According to MACE-MPA-0 (machine-learned potential), cubic Ru-Cu-Al compound RuCuAl2 (Fm-3m) has a bulk modulus of 187 GPa.
According to PBEsol, rhombohedral Sc-Au-Sn compound Sc4Au3Sn (R-3m) has a bulk modulus of 103 GPa.
At the PBEsol level, tetragonal Ba-In-Al compound BaIn6Al2 (P4/mmm) shows a bulk modulus of 43 GPa.
According to PBEsol, Be2AlGaSi2N6 (P1) has a bulk modulus of 215 GPa.